Relaxed structures from a DFT study of these cases:
- bis(ethylcyclopentadienyl)ruthenium adsorbed on a full inhibitor layer of phenylphosphonic acid (bound by PhPO3H2 → PC6H6O3* + ½ H2; 1.9 per nm²) on bare Ru(0001)
- the reaction [C6H5O3P]H* + Ru(EtCp)2 → [C6H5O3P]Ru(EtCp)* + EtCpH (Ru(EtCp)2 = bis(ethylcyclopentadienyl)ruthenium) at a full inhibitor layer of phenylphosphonic acid (bound by PhPO3H2 → PC6H6O3* + ½ H2; 1.9 per nm²) on bare Ru(0001)
- the reaction Ru(EtCp)2 → C14H17Ru* + H* (by C-H scission; Ru(EtCp)2 = bis(ethylcyclopentadienyl)ruthenium) at a full inhibitor layer of phenylphosphonic acid (bound by PhPO3H2 → PC6H6O3* + ½ H2; 1.9 per nm²) on bare Ru(0001)
- bis(ethylcyclopentadienyl)ruthenium adsorbed on a full inhibitor layer of phenylphosphonic acid (bound by PhPO3H2 → PC6H6O3* + ½ H2; 1.9 per nm²), less one molecule per cell, on bare Ru(0001)
- the reaction Ru(EtCp)2 → C14H17Ru* + H* (by C-H scission; Ru(EtCp)2 = bis(ethylcyclopentadienyl)ruthenium) at a full inhibitor layer of phenylphosphonic acid (bound by PhPO3H2 → PC6H6O3* + ½ H2; 1.9 per nm²), less one molecule per cell, on bare Ru(0001)

They can include metastable forms and reference structures, such as a clean host or a free molecule. Learned potentials proposed many of the starting structures, and made any amorphous part.

A slab (C12H12O6P2Ru100), relaxed in r2SCAN+rVV10 with the first 50 atoms held:
132
Lattice="13.485 0 0 -6.7425 11.6784 0 0 0 25" pbc="T T F"
Ru 0 1.557 6
Ru 2.697 1.557 6
Ru 5.394 1.557 6
Ru 8.091 1.557 6
Ru 10.788 1.557 6
Ru -1.349 3.893 6
Ru 1.348 3.893 6
Ru 4.045 3.893 6
Ru 6.742 3.893 6
Ru 9.439 3.893 6
Ru -2.697 6.229 6
Ru 0 6.229 6
Ru 2.697 6.229 6
Ru 5.394 6.229 6
Ru 8.091 6.229 6
Ru -4.046 8.564 6
Ru -1.349 8.564 6
Ru 1.348 8.564 6
Ru 4.045 8.564 6
Ru 6.742 8.564 6
Ru -5.394 10.9 6
Ru -2.697 10.9 6
Ru 0 10.9 6
Ru 2.697 10.9 6
Ru 5.394 10.9 6
Ru 1.348 0.779 8.126
Ru 4.045 0.779 8.126
Ru 6.742 0.779 8.126
Ru 9.439 0.779 8.126
Ru 12.136 0.779 8.126
Ru 0 3.114 8.126
Ru 2.697 3.114 8.126
Ru 5.394 3.114 8.126
Ru 8.091 3.114 8.126
Ru 10.788 3.114 8.126
Ru -1.349 5.45 8.126
Ru 1.348 5.45 8.126
Ru 4.045 5.45 8.126
Ru 6.742 5.45 8.126
Ru 9.439 5.45 8.126
Ru -2.697 7.786 8.126
Ru 0 7.786 8.126
Ru 2.697 7.786 8.126
Ru 5.394 7.786 8.126
Ru 8.091 7.786 8.126
Ru -4.046 10.121 8.126
Ru -1.349 10.121 8.126
Ru 1.348 10.121 8.126
Ru 4.045 10.121 8.126
Ru 6.742 10.121 8.126
Ru -0.004 1.553 10.224
Ru 6.739 3.892 10.242
Ru 4.04 8.565 10.248
Ru -2.708 10.904 10.243
Ru 0.008 10.902 10.219
Ru 2.696 10.901 10.24
Ru 8.091 1.549 10.25
Ru 2.694 1.563 10.265
Ru 5.395 1.552 10.256
Ru 10.788 1.559 10.273
Ru -1.357 3.894 10.255
Ru 1.359 3.897 10.254
Ru 4.049 3.896 10.256
Ru 9.433 3.896 10.265
Ru -2.702 6.224 10.252
Ru 0 6.223 10.266
Ru 2.706 6.232 10.254
Ru 5.395 6.224 10.255
Ru 8.088 6.231 10.258
Ru -4.046 8.565 10.258
Ru -1.345 8.552 10.25
Ru 1.346 8.56 10.256
Ru 6.748 8.559 10.261
Ru -5.402 10.899 10.254
Ru 5.4 10.894 10.26
Ru 1.368 0.772 12.332
Ru 4.056 0.81 12.297
Ru 6.745 0.809 12.346
Ru 9.438 0.781 12.302
Ru 12.11 0.757 12.348
Ru 0.007 3.137 12.306
Ru 2.758 3.118 12.308
Ru 5.384 3.147 12.295
Ru 8.094 3.14 12.293
Ru 10.725 3.112 12.305
Ru 6.744 5.442 12.31
Ru 9.41 5.423 12.291
Ru -1.373 5.455 12.32
Ru 1.379 5.479 12.329
Ru 4.074 5.452 12.299
Ru -2.72 7.764 12.306
Ru 0.025 7.781 12.293
Ru 2.756 7.782 12.286
Ru 5.393 7.787 12.302
Ru 8.056 7.773 12.291
Ru -4.062 10.119 12.327
Ru -1.363 10.11 12.294
Ru 4.058 10.082 12.286
Ru 6.721 10.076 12.304
Ru 1.39 10.098 12.371
C 1.257 2.38 14.347
C 0.077 0.211 14.43
C -1.218 2.32 14.383
C 0.003 3.095 14.427
O -1.323 5.421 14.437
O -2.728 7.821 14.412
C -0.03 9.402 14.359
C -1.294 10.115 14.414
C -1.254 11.563 14.364
C 6.731 0.602 14.485
C 1.305 0.949 14.469
C 12.291 0.885 14.488
O 1.284 5.466 14.467
O -3.974 10.09 14.464
C 1.22 10.098 14.512
C 1.217 11.532 14.458
H 4.575 0.421 14.637
H 11.339 2.837 14.649
H 2.168 2.941 14.594
H -0.048 8.336 14.62
H 6.862 10.84 14.725
H 8.868 0.377 14.758
H 11.447 0.374 14.937
H 2.182 0.464 14.877
H 6.728 1.595 14.919
P -0.019 4.814 14.906
P -2.782 9.257 14.9
H 2.07 9.577 14.936
O -0.067 4.899 16.505
O -2.803 9.2 16.496
H -2.783 8.287 16.805
H 0.817 5.001 16.875
